Sn2Si2CGe3 (Pmm2), Ga_Sn (next to 2 C), Ga doping level: 12.5% by DFT (r2SCAN) -> cell parameter a 3.905 Å, lattice parameter b 7.667 Å, c 5.588 Å, mean dopant–neighbour distance over the 2 closest atoms 2.158 Å, per-atom volume change ΔV/V0 -1.778 %
Fe3CoB2 (Fmm2), +1.6% biaxial strain in the (010) plane, {110} in the parent tetragonal cell by DFT (LDA) -> cell parameter a 4.154 Å, lattice parameter b 6.845 Å, c 7.113 Å
W2Mo (I4/mmm), Ta_W, 1 of 18 replaced by DFT (PBEsol) -> cell parameter a 3.147 Å, c 9.448 Å, mean dopant–neighbour distance over the 8 closest atoms 2.743 Å, per-atom volume change ΔV/V0 0.327 %
IrCoAl2 (P4/mmm), Ga_Al, Ga doping level: 25% by DFT (PBEsol) -> cell parameter a 2.927 Å, c 5.799 Å, mean dopant–neighbour distance over the 14 closest atoms 2.698 Å, per-atom volume change ΔV/V0 0.520 %